First-principles data

r²SCAN gives CaNiSn [Pnma] a Ca-3d N(E_F) per eV per Ca atom of 0.33, a Ni-3d N(E_F) per eV per Ni atom of 0.55, a Sn-5s N(E_F) per eV per Sn atom of 0.036 and a Sn-5p N(E_F) per eV per Sn atom of 0.56.
r²SCAN gives FeSn2 (iron distannide) [C2/m, #12] a Fe-3d N(E_F) per eV per Fe atom of 0.68, a Sn-5s N(E_F) per eV per Sn atom of 0.062 and a Sn-5p N(E_F) per eV per Sn atom of 0.34.
r²SCAN predicts that As3Fe2Te [Pm, #6] has a Fe-3d N(E_F) per eV per Fe atom of 0.47, an As-4s N(E_F) per eV per As atom of 0.006, an As-4p N(E_F) per eV per As atom of 0.087, a Te-5s N(E_F) per eV per Te atom of 0.008 and a Te-5p N(E_F) per eV per Te atom of 0.093.
r²SCAN predicts that Mg2PdAl6 [P-3m1] has a Pd-4d N(E_F) per eV per Pd atom of 0.14 and an Al-3p N(E_F) per eV per Al atom of 0.27.
r²SCAN gives La2AgSi [P21/m] a La-5d N(E_F) per eV per La atom of 0.83, a La-4f N(E_F) per eV per La atom of 0.074, an Ag-4d N(E_F) per eV per Ag atom of 0.038 and a Si-3p N(E_F) per eV per Si atom of 0.25.
r²SCAN predicts that Co5LuP3 [Pnma, #62] has a Lu-5d N(E_F) per eV per Lu atom of 0.22, a Lu-4f N(E_F) per eV per Lu atom of 0.003, a Co-3d N(E_F) per eV per Co atom of 0.41 and a P-3p N(E_F) per eV per P atom of 0.097.
r²SCAN predicts that MgPd6Au8 [R-3] has a Pd-4d N(E_F) per eV per Pd atom of 0.33 and an Au-5d N(E_F) per eV per Au atom of 0.079.
r²SCAN gives AgInTiZn [P4mm, #99] a Ti-3d N(E_F) per eV per Ti atom of 0.71, an Ag-4d N(E_F) per eV per Ag atom of 0.030, a Zn-3d N(E_F) per eV per Zn atom of 0.008, an In-5s N(E_F) per eV per In atom of 0.042 and an In-5p N(E_F) per eV per In atom of 0.22.